DFT results

Hf2ZrMoN4 in Pmm2
functional: MACE-MPA-0 (machine-learned potential)
average volume per atom: 12 A^3/atom